DFT results

- Fe4Pt5 in I4/mmm: MS1 magnetic moment 1.63 μB/atom
- MnPtF6 (10-10) in R-3, 6.0-Å-thick slab: HSE06 (remark: not the ground state) magnetic moment 0.50 μB/atom
- Sc3FeC4 (010) in Immm, 4.3-Å-thick slab: HSE06 magnetic moment 0.06 μB/atom
- IrCo4Pt in P-3m1, (10-10) surface, 9.0 Å film: PBEsol magnetic moment 1.28 μB/atom
- MnNi5 (100) in Cmmm, 3.5-Å-thick slab: vdW-DF2 magnetic moment 1.21 μB/atom
- Mn2As2O7 (110) in C2/m, 5.2-Å-thick slab: r2SCAN (remark: not the ground state) magnetic moment 0.91 μB/atom
- SmCoSb2 in P4/nmm: vdW-DF2 magnetic moment 1.58 μB/atom
- ordered VSe0.75S1.25 in Cm: LDA magnetic moment 0.12 μB/atom